DFT results

| formula | case | functional | remark | result |
|---|---|---|---|---|
| α-cristobalite SiO$_2$(101) surface with 4.9 Si-CH$_3$ groups per nm² | surface Si atom (bonded to 3 O, and to O of the adsorbate; 2.3 Å below the adsorbate-free surface's top heavy atom) beside reacted O2 (turned into CH3O2 (with CH3 from the slab, on Si)), surface coverage 0.61 nm⁻² | r²SCAN on r²SCAN+rVV10 geometries | other products may be lower | atoms-in-molecules (AIM) charge on Si in the ground state 3.22 e; Bader charge of Si with the core hole (hole charge included) 3.48 e |
| β-Si$_3$N$_4$(0001) (6.0 NH$_2$/nm², 6.0 NH/nm²) | Si atom (in Cl2Si; bonded to 2 Cl, and to N of the surface) of the adsorbed product of the step N-SiCl3* + H → N-SiCl2* + HCl (earlier: SiCl4 binds at N-H and loses Cl as HCl), surface coverage 0.67 nm⁻² | r²SCAN on r²SCAN+rVV10 geometries | the product may have lower forms; less sure, as electrons probably drifted into a level that the hole pulls down | Bader charge of Si with the core hole (hole charge included) 1.87 e; local spin moment m$_s$(Si) with the core hole present 0.19 μB; ΔN$_{Bader}$ of the adsorbate (core-hole state minus ground state, overestimates charge transfer) 0.62 |
| H/Si(111) (1 ML, one H on each top Si) | surface Si atom (bonded to 3 Si, and to C of the adsorbate; 0.1 Å below the adsorbate-free surface's top heavy atom) beside reacted CF2 (turned into CHF2 (with H from the slab, on Si)), surface coverage 0.87 nm⁻² | r²SCAN on r²SCAN+rVV10 geometries | other products may be lower | atoms-in-molecules (AIM) charge on Si in the ground state 0.52 e; Bader charge of Si with the core hole (hole charge included) -0.78 e |